compound, case, method, remark, result
low-density a-InGaZnO4 (ρ = 5.53 g/cm³), "Zn atom (bonded to 4 O; 2.54 Å from the defect) at interstitial H (charge -1; as a hydroxyl; nearest metals Zn at 2.5 Å, Zn at 2.5 Å, Zn at 2.7 Å, Zn at 3.2 Å and Zn at 3.6 Å)", DFT (r2SCAN), "such values missed their lab check; a learned potential made the glass; it may ionize in a larger cell; metals trap two of the electrons, and in HSE06 such forms are almost never as stable as charge +1; includes a lasting rearrangement of the glass", C_Q(⁶⁷Zn) 22.6 MHz; asymmetry parameter of the nuclear quadrupole interaction 0.53
"amorphous mixed oxide of indium, gallium and zinc in the atomic proportions 2:1:2", "Zn atom (bonded to 4 O; 3.68 Å from the defect) at an O vacancy (charge +2; the missing O was bonded to 1 Ga and 3 Zn; nearest metals Ga at 2.1 Å, Zn at 2.2 Å, Zn at 2.3 Å, Zn at 2.7 Å and Zn at 3.2 Å)", LAK on r2SCAN geometries, such values missed their lab check; a learned potential made the glass; includes a lasting rearrangement of the glass, C_Q(⁶⁷Zn) -15.0 MHz
amorphous GaZnO_x (Ga/Zn = 1/2), "Zn atom (bonded to 4 O; 3.74 Å from the defect) at interstitial H (charge +1; as a hydroxyl; nearest metals Zn at 2.5 Å, Zn at 2.7 Å, Zn at 2.8 Å, Ga at 2.8 Å and Ga at 3.1 Å)", HSE06 on r2SCAN geometries, such values missed their lab check; a learned potential made the glass; includes a lasting rearrangement of the glass, C_Q(⁶⁷Zn) 22.9 MHz
"amorphous mixed oxide of indium, gallium and zinc in the atomic proportions 5:1:6", "Zn atom (bonded to 4 O; 3.26 Å from the defect) at an O vacancy (charge +2; the missing O was bonded to 2 In and 1 Ga; nearest metals In at 2.2 Å, Ga at 2.5 Å, Zn at 3.2 Å, Zn at 3.3 Å and In at 3.3 Å)", HSE06 on r2SCAN geometries, such values missed their lab check; a learned potential made the glass; includes a lasting rearrangement of the glass, C_Q(⁶⁷Zn) -16.2 MHz
"amorphous mixed oxide of indium, gallium and zinc in the atomic proportions 1:1:2", "Zn atom (bonded to 5 O; to 4 O without the defect; 2.44 Å from the defect) at interstitial H (charge -1; as a hydroxyl; nearest metals Zn at 2.4 Å, Zn at 2.5 Å, Zn at 2.6 Å, In at 2.8 Å and Zn at 3.1 Å)", DFT (r2SCAN), "such values missed their lab check; a learned potential made the glass; it may ionize in a larger cell; metals trap two of the electrons, and in HSE06 such forms are almost never as stable as charge +1", C_Q(⁶⁷Zn) -19.3 MHz; asymmetry parameter of the nuclear quadrupole interaction 0.19
"amorphous mixed oxide of indium, gallium and zinc in the atomic proportions 1:1:4", "Zn atom (bonded to 4 O; 3.58 Å from the defect) at an O vacancy (charge 0; the missing O was bonded to 1 In and 3 Zn; nearest metals Zn at 1.5 Å, Zn at 1.7 Å, In at 1.9 Å, Zn at 2.5 Å and Zn at 3.6 Å)", DFT (r2SCAN), such values missed their lab check; a learned potential made the glass, C_Q(⁶⁷Zn) -19.5 MHz; asymmetry parameter of the nuclear quadrupole interaction 0.64
amorphous InZnO_x (In/Zn = 1/2), "Zn atom (bonded to 4 O; 3.19 Å from the defect) at interstitial H (charge -1; as a hydroxyl; nearest metals Zn at 2.5 Å, Zn at 2.5 Å, Zn at 2.7 Å, In at 2.9 Å and Zn at 3.1 Å)", DFT (r2SCAN), "such values missed their lab check; a learned potential made the glass; it may ionize in a larger cell; metals trap two of the electrons, and in HSE06 such forms are almost never as stable as charge +1; includes a lasting rearrangement of the glass", C_Q(⁶⁷Zn) 28.4 MHz; asymmetry parameter of the nuclear quadrupole interaction 0.71
"amorphous mixed oxide of indium, gallium and zinc in the atomic proportions 1:3:6", "Zn atom (bonded to 4 O; 3.49 Å from the defect) at interstitial H (charge -1; as H on metal; nearest metals Zn at 1.6 Å, Zn at 1.6 Å, In at 2.7 Å, Zn at 3.1 Å and Zn at 3.2 Å)", HSE06 on r2SCAN geometries, such values missed their lab check; a learned potential made the glass; usually not the lowest form at this charge; includes a lasting rearrangement of the glass, C_Q(⁶⁷Zn) -21.2 MHz
amorphous In-Zn oxide (In:Zn = 1:3), "Zn atom (bonded to 4 O; to 3 O without the defect; 2.60 Å from the defect) at an O vacancy holding two H (charge +2; as one H on metal and a hydroxyl; the missing O was bonded to 2 In and 2 Zn; nearest metals Zn at 1.8 Å, Zn at 2.3 Å, In at 2.5 Å, In at 2.6 Å and Zn at 2.8 Å)", LAK on r2SCAN geometries, such values missed their lab check; a learned potential made the glass, C_Q(⁶⁷Zn) 40.4 MHz
"amorphous mixed oxide of indium, gallium and zinc in the atomic proportions 3:1:2", "Zn atom (bonded to 4 O; 3.92 Å from the defect) at an O vacancy holding one H (charge +1; as H on metal; the missing O was bonded to 2 In and 2 Zn; nearest metals Zn at 1.9 Å, In at 2.1 Å, In at 2.9 Å, Zn at 3.1 Å and Ga at 3.1 Å)", LAK on r2SCAN geometries, such values missed their lab check; a learned potential made the glass, C_Q(⁶⁷Zn) 28.8 MHz
amorphous GaZnO_x (Ga/Zn = 1/5), "Zn atom (bonded to 4 O; 3.79 Å from the defect) at an O vacancy holding one H (charge -1; as H on metal; the missing O was bonded to 1 Ga and 2 Zn; nearest metals Zn at 1.8 Å, Zn at 2.1 Å, Zn at 2.7 Å, Zn at 2.7 Å and Ga at 2.9 Å)", HSE06 on r2SCAN geometries, "such values missed their lab check; a learned potential made the glass; metals trap two of the electrons, and in HSE06 such forms are almost never as stable as charge +1", C_Q(⁶⁷Zn) -4.8 MHz